Simulation summary

We ran r2SCAN meta-GGA on an O atom (bonded to 1 In, 1 Ga and 1 Zn; 3.98 Å from the defect) at two interstitial H from a split H2 (charge 0; as one H on metal and a hydroxyl; the metals nearest to either H are Zn at 1.7 Å, Zn at 1.8 Å, Zn at 2.2 Å, In at 2.6 Å and In at 2.8 Å) in amorphous oxide with a metal composition of In:Ga:Zn = 2:1:3 (remark: such values missed their lab check; a learned potential made the glass; the sign means little, as η is near 1) and found that its ¹⁷O NMR quadrupolar coupling parameter C_Q is -4.19 MHz and its asymmetry η$_{Q}$ of the quadrupole coupling tensor is 0.96.